Simulation summary

## InSb (F-43m) with Se on 3.12% of the Sb sites (4.5×10²⁰ cm⁻³), periodic array of neutral dopants, at the undoped r2SCAN+rVV10 lattice, no spin-orbit coupling
r2SCAN results
remark: the same calculation in HSE06 missed its lab check; the sampled k-points may miss some valleys
optical (conductivity) effective mass of electrons: 0.175 mₑ
unscreened plasma energy ħω_p: 1.88 eV